Computed values

rock salt CaTe, -1% strain applied along the [001] axis by r²SCAN => lowest optical phonon at the zone centre (negative if imaginary) 157.9 cm⁻¹
O<sub>3</sub>RuTi [R3c], 7.5 GPa by PW91 => hole mass (harmonic mean over directions) 0.758 m_e
GeO<sub>6</sub>Si<sub>2</sub> [C222], +1.6% axial strain along [001] at fixed cross-section by GGA-PBE (remark: doubtful: the differences between the cells may be largely numerical noise or rounding) => mean electron effective mass 0.54 electron masses
MnZn<sub>4</sub> [Im-3m], +2% strain applied along the [001] axis by revTPSS (remark: not the ground state) => largest spin moment on one atom 2.926 μB
CoLa<sub>2</sub>MnSi<sub>2</sub> [P-4m2], +3.6% axial strain along [110] at fixed cross-section by MACE-MPA-0 (machine-learned potential) => energy relative to the unstrained cell 9.571 meV/atom, uniaxial stress, positive in tension 3.999 GPa
Cd<sub>5</sub>Te<sub>6</sub>Zn [P31m], (0001) plane strained biaxially by +2% by HSEsol => calculated band gap 1.3 eV
Pt<sub>2</sub>S<sub>6</sub>Sn [P-31m], (0001) plane strained biaxially by -1% by PBE+D3(BJ) => volume 20 Å³ per atom
3R-NbSe2 [R3m] by AM05 => density of states within about 0.2 eV of the Fermi level 0.850 states/eV per atom, mean Fermi velocity 2.701 10⁵ m/s
Ga2NP [R-3m] by rev-vdW-DF2 => volume 13 Å³ per atom
KScTi2O6 [I-42m] by GGA-PBE => calculated band gap 2.0 eV
CsS<sub>3</sub>Ta [P6<sub>3</sub>mc], (0001) plane strained biaxially by +2% by GGA-PBEsol => calculated smallest direct gap 0.327 eV
WMoS2Te2 [P-6m2], +4.5% biaxial strain in the (0001) plane by PBE+D3(BJ) => lattice constant a 3.465 Å, lattice constant c 12.63 Å, density 7.571 g/cm³, mean distance to the nearest neighbour 2.601 Å, shortest distance from W to its first shell of neighbours 2.720 Å, longest distance from W to its first shell of neighbours 2.720 Å